Calculated properties

Q: What does r²SCAN give for zirconium carbosulfide MAX phase?
A: The lowest intraband plasma frequency over all polarization directions is 2.55 eV, the ħω_p (largest principal component) is 3.57 eV, the rms electron velocity at the Fermi level is 6.03 10⁵ m/s, the ρλ is 29.9 10⁻¹⁶ Ω m², the best-axis ρλ product is 25.4 10⁻¹⁶ Ω m² and the product of bulk resistivity and mean free path along the least favourable axis is 46.6 10⁻¹⁶ Ω m².

Task: estimate the r2SCAN+rVV10 result for La3P2I (P-3m1).
Answer: lowest intraband plasma frequency over all polarization directions 1.50 eV, ħω_p (largest principal component) 3.31 eV, rms electron velocity at the Fermi level 4.39 10⁵ m/s, ρλ 28.6 10⁻¹⁶ Ω m², best-axis ρλ product 21.6 10⁻¹⁶ Ω m² and product of bulk resistivity and mean free path along the least favourable axis 79.4 10⁻¹⁶ Ω m²

Task: estimate the r²SCAN result for LiScSi (P-62m).
Answer: lowest intraband plasma frequency over all polarization directions 1.35 eV, ħω_p (largest principal component) 2.12 eV, rms electron velocity at the Fermi level 4.34 10⁵ m/s, ρλ 80.7 10⁻¹⁶ Ω m², best-axis ρλ product 52.2 10⁻¹⁶ Ω m² and product of bulk resistivity and mean free path along the least favourable axis 110.9 10⁻¹⁶ Ω m²

Task: estimate the r²SCAN result for LaRu2Si2 (lanthanum ruthenium silicide) (I4/mmm).
Answer: lowest intraband plasma frequency over all polarization directions 3.37 eV, ħω_p (largest principal component) 5.49 eV, rms electron velocity at the Fermi level 5.73 10⁵ m/s, ρλ 16.8 10⁻¹⁶ Ω m², best-axis ρλ product 10.3 10⁻¹⁶ Ω m² and product of bulk resistivity and mean free path along the least favourable axis 24.7 10⁻¹⁶ Ω m²

Task: estimate the PBE result for Ta2Ru3RhB4 (tantalum ruthenium rhodium boride) (P1).
Answer: lowest intraband plasma frequency over all polarization directions 1.34 eV, ħω_p (largest principal component) 2.18 eV, rms electron velocity at the Fermi level 1.26 10⁵ m/s, ρλ 21.5 10⁻¹⁶ Ω m², best-axis ρλ product 14.4 10⁻¹⁶ Ω m² and product of bulk resistivity and mean free path along the least favourable axis 34.9 10⁻¹⁶ Ω m²

Q: What does r²SCAN give for CsIn4As2 (cesium indium arsenide) (I4/mmm)?
A: The lowest intraband plasma frequency over all polarization directions is 2.28 eV, the ħω_p (largest principal component) is 2.45 eV, the rms electron velocity at the Fermi level is 4.46 10⁵ m/s, the ρλ is 40.9 10⁻¹⁶ Ω m², the best-axis ρλ product is 38.3 10⁻¹⁶ Ω m² and the product of bulk resistivity and mean free path along the least favourable axis is 47.3 10⁻¹⁶ Ω m².

Q: What does r²SCAN give for WPt (Pmma)?
A: The lowest intraband plasma frequency over all polarization directions is 3.13 eV, the ħω_p (largest principal component) is 6.56 eV, the rms electron velocity at the Fermi level is 5.11 10⁵ m/s, the ρλ is 10.6 10⁻¹⁶ Ω m², the best-axis ρλ product is 7.6 10⁻¹⁶ Ω m² and the product of bulk resistivity and mean free path along the least favourable axis is 23.4 10⁻¹⁶ Ω m².

Task: estimate the PBEsol result for CaTc2P2 (calcium technetium phosphide) (I4/mmm).
Answer: lowest intraband plasma frequency over all polarization directions 2.26 eV, ħω_p (largest principal component) 4.55 eV, rms electron velocity at the Fermi level 3.79 10⁵ m/s, ρλ 12.9 10⁻¹⁶ Ω m², best-axis ρλ product 9.7 10⁻¹⁶ Ω m² and product of bulk resistivity and mean free path along the least favourable axis 37.0 10⁻¹⁶ Ω m²

Q: What does r²SCAN give for the Nb-W compound NbW (Imma)?
A: The lowest intraband plasma frequency over all polarization directions is 6.16 eV, the ħω_p (largest principal component) is 7.64 eV, the rms electron velocity at the Fermi level is 7.52 10⁵ m/s, the ρλ is 7.9 10⁻¹⁶ Ω m², the best-axis ρλ product is 6.7 10⁻¹⁶ Ω m² and the product of bulk resistivity and mean free path along the least favourable axis is 10.0 10⁻¹⁶ Ω m².

Q: What does r²SCAN give for Pd6Tl2B (palladium thallium boride) (Fm-3m)?
A: The lowest intraband plasma frequency over all polarization directions is 4.16 eV, the ħω_p (largest principal component) is 4.16 eV, the rms electron velocity at the Fermi level is 5.14 10⁵ m/s, the ρλ is 15.8 10⁻¹⁶ Ω m², the best-axis ρλ product is 15.8 10⁻¹⁶ Ω m² and the product of bulk resistivity and mean free path along the least favourable axis is 15.8 10⁻¹⁶ Ω m².

Task: estimate the r²SCAN result for Hg3AsF6 (Immm).
Answer: lowest intraband plasma frequency over all polarization directions 0.12 eV, ħω_p (largest principal component) 6.24 eV, rms electron velocity at the Fermi level 15.77 10⁵ m/s, ρλ 59.4 10⁻¹⁶ Ω m², best-axis ρλ product 19.8 10⁻¹⁶ Ω m² and current spin polarization P (majority minus minority) 0.0 %

Task: estimate the PBE result for L12 TiCo3 (Pm-3m).
Answer: lowest intraband plasma frequency over all polarization directions 4.67 eV, ħω_p (largest principal component) 4.67 eV, rms electron velocity at the Fermi level 2.98 10⁵ m/s, ρλ 8.1 10⁻¹⁶ Ω m², best-axis ρλ product 8.1 10⁻¹⁶ Ω m² and product of bulk resistivity and mean free path along the least favourable axis 8.1 10⁻¹⁶ Ω m²

Q: What does PBE give for the Hf-Be-Zn compound HfBe4Zn (P-6m2)?
A: The lowest intraband plasma frequency over all polarization directions is 3.30 eV, the ħω_p (largest principal component) is 3.50 eV, the rms electron velocity at the Fermi level is 4.04 10⁵ m/s, the ρλ is 20.7 10⁻¹⁶ Ω m², the best-axis ρλ product is 20.1 10⁻¹⁶ Ω m² and the product of bulk resistivity and mean free path along the least favourable axis is 22.0 10⁻¹⁶ Ω m².

Q: What does PBEsol give for LuCo3B2 (lutetium cobalt boride) (P6/mmm)?
A: The lowest intraband plasma frequency over all polarization directions is 2.19 eV, the ħω_p (largest principal component) is 7.09 eV, the rms electron velocity at the Fermi level is 4.12 10⁵ m/s, the ρλ is 11.0 10⁻¹⁶ Ω m², the best-axis ρλ product is 4.7 10⁻¹⁶ Ω m² and the product of bulk resistivity and mean free path along the least favourable axis is 35.1 10⁻¹⁶ Ω m².

Q: What does r²SCAN give for the Sc-Os compound ScOs (Pm-3m)?
A: The lowest intraband plasma frequency over all polarization directions is 8.16 eV, the ħω_p (largest principal component) is 8.16 eV and the rms electron velocity at the Fermi level is 5.84 10⁵ m/s.

Task: estimate the PBE result for Mn5Si3-type Y5Si3.
Answer: lowest intraband plasma frequency over all polarization directions 1.68 eV, ħω_p (largest principal component) 1.72 eV, rms electron velocity at the Fermi level 2.16 10⁵ m/s, ρλ 40.6 10⁻¹⁶ Ω m², best-axis ρλ product 34.6 10⁻¹⁶ Ω m² and product of bulk resistivity and mean free path along the least favourable axis 44.5 10⁻¹⁶ Ω m²

Q: What does PBE give for NiPd2Be2 (I4/mmm)?
A: The lowest intraband plasma frequency over all polarization directions is 5.36 eV, the ħω_p (largest principal component) is 6.08 eV, the rms electron velocity at the Fermi level is 6.58 10⁵ m/s, the ρλ is 10.4 10⁻¹⁶ Ω m², the best-axis ρλ product is 10.0 10⁻¹⁶ Ω m² and the product of bulk resistivity and mean free path along the least favourable axis is 11.3 10⁻¹⁶ Ω m².

Task: estimate the PBEsol result for Rb2AuTl (Fm-3m).
Answer: lowest intraband plasma frequency over all polarization directions 4.38 eV, ħω_p (largest principal component) 4.38 eV, rms electron velocity at the Fermi level 4.76 10⁵ m/s, ρλ 13.1 10⁻¹⁶ Ω m², best-axis ρλ product 13.1 10⁻¹⁶ Ω m² and product of bulk resistivity and mean free path along the least favourable axis 13.1 10⁻¹⁶ Ω m²

Q: What does PBEsol give for 2H-niobium disulfide (P63/mmc)?
A: The lowest intraband plasma frequency over all polarization directions is 2.62 eV, the ħω_p (largest principal component) is 3.62 eV, the rms electron velocity at the Fermi level is 2.96 10⁵ m/s, the ρλ is 14.1 10⁻¹⁶ Ω m², the best-axis ρλ product is 11.2 10⁻¹⁶ Ω m² and the product of bulk resistivity and mean free path along the least favourable axis is 28.8 10⁻¹⁶ Ω m².

Task: estimate the PBEsol result for Ca3Rh2Ge3 (calcium rhodium germanide) (Cmcm).
Answer: lowest intraband plasma frequency over all polarization directions 1.90 eV, ħω_p (largest principal component) 3.90 eV, rms electron velocity at the Fermi level 3.55 10⁵ m/s, ρλ 24.3 10⁻¹⁶ Ω m², best-axis ρλ product 12.1 10⁻¹⁶ Ω m² and product of bulk resistivity and mean free path along the least favourable axis 50.8 10⁻¹⁶ Ω m²

Q: What does r2SCAN+rVV10 give for La2Ni2I (lanthanum nickel iodide) (P-6m2)?
A: The lowest intraband plasma frequency over all polarization directions is 1.44 eV, the ħω_p (largest principal component) is 2.80 eV, the rms electron velocity at the Fermi level is 2.60 10⁵ m/s, the ρλ is 22.4 10⁻¹⁶ Ω m², the best-axis ρλ product is 17.2 10⁻¹⁶ Ω m² and the product of bulk resistivity and mean free path along the least favourable axis is 56.9 10⁻¹⁶ Ω m².

Q: What does r²SCAN give for Dy2NiAs2 (dysprosium nickel arsenide) (P63/mmc)?
A: The lowest intraband plasma frequency over all polarization directions is 1.60 eV, the ħω_p (largest principal component) is 2.25 eV, the rms electron velocity at the Fermi level is 3.87 10⁵ m/s, the ρλ is 48.0 10⁻¹⁶ Ω m², the best-axis ρλ product is 41.4 10⁻¹⁶ Ω m² and the product of bulk resistivity and mean free path along the least favourable axis is 70.6 10⁻¹⁶ Ω m².

Task: estimate the r²SCAN result for ThCr2Si2-type LuIr2Si2.
Answer: lowest intraband plasma frequency over all polarization directions 3.99 eV, ħω_p (largest principal component) 5.57 eV, rms electron velocity at the Fermi level 6.04 10⁵ m/s, ρλ 16.5 10⁻¹⁶ Ω m², best-axis ρλ product 12.0 10⁻¹⁶ Ω m² and product of bulk resistivity and mean free path along the least favourable axis 20.4 10⁻¹⁶ Ω m²

Q: What does r²SCAN give for CsCu4As2 (cesium copper arsenide) (R-3m)?
A: The lowest intraband plasma frequency over all polarization directions is 0.53 eV, the ħω_p (largest principal component) is 4.65 eV, the rms electron velocity at the Fermi level is 6.26 10⁵ m/s, the ρλ is 23.0 10⁻¹⁶ Ω m², the best-axis ρλ product is 15.5 10⁻¹⁶ Ω m² and the product of bulk resistivity and mean free path along the least favourable axis is 711.5 10⁻¹⁶ Ω m².